DFT results

1. a-TiSi$_2$O$_6$, reaction Si-O + NH3 → Si-NH2 + H-O of one molecule with one Si-O bond, for one representative 1.61 Å Si–O bond, attacked Si coordinated by 4 O, leaving O by 2 Si, Si–O–Si angle 134°: transition-state theory on r2SCAN+rVV10 (remark: not checked against measurements; a learned potential made the glass; other bonds change too; may be several orders of magnitude too high; the search is unsure in glasses with a metal; the attacked bond doesn't fully break; counted from a lower form of the glass; no tunnelling or back reaction) log10 of the rate per bond in s⁻¹ (in equilibrium with the gas at 1 bar, 25 °C) -32.6